## Si, H–C defect pair (H_i–C_Si), charge -1, C3v symmetry, local vibrational mode: the 3rd highest of 4, 2-fold degenerate
RPBE at r²SCAN's lattice results
vibrational wavenumber in the harmonic approximation using a cell with 64 sites and a single k point: 663 cm^-1

## the gas-phase reaction SiH3(NCO) → SiH3 + NCO
a collision-limit estimate on PBE0-D3(BJ) results
remark: not checked against measurements
upper limit of log10 k∞ (k∞ in s⁻¹) at 200 °C: -34.4
upper limit of log10 k∞ (k∞ in s⁻¹) at 300 °C: -25.3
upper limit of log10 k∞ (k∞ in s⁻¹) at 400 °C: -18.8

## initially bare Ag(100), after adsorbing 0.8 Cl per nm², reaction HCl(g) → Cl(surface) + 1/2 H2(g), 1.33 nm² cell
r²SCAN+rVV10 results
remark: this method missed its lab check
average ΔE of reaction over the coverage range from zero to the present coverage: -1.21 eV

## In-Ga-Zn oxide (amorphous, 2:1:2 metal atomic ratio), O atom (bonded to 1 In, 1 Ga and 2 Zn; 3.93 Å from the defect) at an O vacancy holding one H (charge -1; as H on metal; the missing O was bonded to 3 In and 1 Ga; nearest metals Ga at 1.6 Å, In at 2.2 Å, In at 2.4 Å, In at 2.5 Å and Ga at 3.4 Å)
r2SCAN results
remark: such values missed their lab check; a learned potential made the glass; it may ionize in a larger cell; metals trap two of the electrons, and in HSE06 such forms are almost never as stable as charge +1; includes a lasting rearrangement of the glass
C_Q(¹⁷O): 2.44 MHz
EFG tensor asymmetry: 0.76

## Zn- and W-codoped o-ZrO2 (Pca2₁), Zn at 3.12% and W at 3.12% of the cation sublattice, stress-free, one quasi-random Zr30ZnWO64 cell
r²SCAN+rVV10 results
remark: not checked against measurements
a-axis lattice parameter: 5.267 angstrom
unit-cell edge b: 5.052 angstrom
c: 5.077 angstrom

## methyl-functionalized amorphous SiO2 (model of SiOCH) with 2.8 Si-CH3/nm² and 1.4 OH/nm², H2 adsorbed on a full inhibitor layer of acetic acid (bound by AcOH + OH* → C2H3O2* + H2O; 0.7 per nm²), 1.45 nm² cell, gas at 10 Pa
transition-state theory on rev-vdW-DF2//r²SCAN+rVV10 results
remark: r2SCAN+rVV10 missed its lab check on layers' densities and losses; one patch of a glass that a learned potential made; the slab may have a lower form
log10 θ_eq of the intact molecule at 250 °C, neglecting reactions: -7.3

## fluorinated α-Al2O3(1-102), with 8.2 terminal F and 8.2 bridging F per nm², surface Al atom (bonded to 3 F and 3 O; 1.6 Å below the surface's top heavy atom; one of 10 alike)
HSE06 ΔSCF on r²SCAN+rVV10 geometries results
remark: its lab check passed, but had no case like this; the surface is metastable, as it has a lower form; its calibration, in a metal, may not carry over
E_B(Al 2p3/2) (E_vac = 0, calibrated to one experimental line): 84.60 eV

## C (space group Fd-3m), interstitial Co
r²SCAN with HSE06 band edges results
remark: a lower state may be missing
no-phonon line energy for hole trapping by the defect in charge state -1: 3.06 eV
relaxation energy for hole capture in charge state -1: 0.30 eV
mean phonon energy E_ph for capture of a hole by the -1 charge state: 72 meV
classical hole capture barrier from the configuration coordinate diagram (initial charge -1): 6.29 eV
PL FWHM (300 K, hole capture, initial charge -1): 0.37 eV